tangeite (CaCuVO4(OH)): theory against experiment

### Density
| source | value | notes |
|---|---|---|
| r2SCAN | 3.92 g/cm³ | calculated |
| experiment | 3.75 g/cm³ | calciovolborthite |